Simulation summary

spinel zinc gallate(1 0 0) surface
functional: r2SCAN+rVV10
semilocal ionisation potential IP = E_vac − EV: 6.85 eV
electron affinity (semilocal DFT): 3.61 eV